Computed values

* free-standing ZrO2 slab (parent phase: polar orthorhombic Pca21, orientation: (001), cation layers: 6), c as polar axis, both surfaces NH-substituted (2 NH for 2 O per 27 Å² on each), P+ and P− faces as cut: r2SCAN+rVV10 (remark: not checked against measurements; the film left that phase as it relaxed, and what it became depends on the search; sensitive to the arrangement of H; the k-mesh can miss a band edge) ionisation energy (polarization's positive face) 5.53 eV, ionisation energy (polarization's negative face) 5.53 eV, electron affinity (polarization's positive face) 2.17 eV, electron affinity (polarization's negative face) 2.16 eV, computed band gap (counting any surface states) 3.37 eV
* free-standing HfO2 slab (parent phase: polar orthorhombic Pca21, orientation: (111), cation layers: 3), spontaneous polarization along c, positive termination takes up 1 OH⁻ and negative termination 1 H⁺, both per 45 Å²: r2SCAN+rVV10 (remark: not checked against measurements; sensitive to the arrangement of H; the k-mesh can miss a band edge) ionisation energy (polarization's positive face) 6.50 eV, ionisation energy (polarization's negative face) 6.12 eV, electron affinity (polarization's positive face) 2.09 eV, electron affinity (polarization's negative face) 1.70 eV, computed band gap (counting any surface states) 4.41 eV